Computed values

r2SCAN on r2SCAN+rVV10 geometries gives a free-standing (101) film of 8 cation layers cut from polar orthorhombic (Pca21) Hf0.5Zr0.5O2 (polar axis c, Hf and Zr in alternate planes, with 1 × (O²⁻ added on the positive face and O²⁻ taken off on the negative face) per 37 Å² cell) (remark: not checked against measurements; it may have no barrier to the lower form; only metastable) a vacuum level of the positively polarized surface relative to the negatively polarized surface of 2.44 eV.
r2SCAN+rVV10 predicts that a free-standing (011) film of 8 cation layers cut from polar orthorhombic (Pca21) HfO2 (polar axis c, with 1 NH3 taken up on each face per 37 Å² cell) (remark: not checked against measurements; it may have no barrier to the lower form; sensitive to the arrangement of H; only metastable) has a vacuum level of the positively polarized surface relative to the negatively polarized surface of -2.41 eV.
r2SCAN on r2SCAN+rVV10 geometries gives a slab model of the orthorhombic Pca21 ZrO$_2$ (001) surface (free-standing, 12 cation layers) (polar c axis, 27 Å² surface cell with 2 H$_2$O adsorbed per face and 1 H⁺ moved from the P+ face to the P− face) (remark: not checked against measurements; sensitive to the arrangement of H) a vacuum level of the positively polarized surface relative to the negatively polarized surface of 0.92 eV.